Computed values

DFT-HSE06 predicts that a Si atom (bonded to 3 O at 1.59 to 1.62 Å and 1 N at 1.69 Å; 4.2 Å from the defect's centre; 0.4 Å into the amorphous SiO2 from the interface) at interstitial O (charge +1; spin moment 1 μB; 0.6 Å into the amorphous Si3N4 from the interface) in a stack of SiO$_{2}$/Si$_{3}$N$_{4}$ (remark: one small model of the interface) has a ground-state IAO charge of Si of 1.73 e.